Calculated properties

formula & symmetry & system & theory & remark & result & experiment \\
\hline
Pt$_{3}$S$_{3}$Se$_{2}$Te & - & 2D form & DFT-PBEsol & doubtful & ionization potential 5.18 eV & - \\
copper monoxide & No. 131 & - & DFT-r2SCAN & - & density of states within about 0.2 eV of the Fermi level 0.554 states/eV per atom; mean Fermi velocity 2.953 10⁵ m/s & - \\
molybdenum monocarbide & No. 216 & - & DFT-PBE & doubtful: it includes the strain energy of another functional's geometry & formation energy 0.40 eV/atom & MoC (phase not stated): formation enthalpy = -28.5 kJ/mol (298.15 K) \\
Al$_{2}$CTe & No. 160 & (11$\bar{2}$0) face, 7.2 Å thick layer & DFT-PBEsol & - & electron affinity 3.94 eV & - \\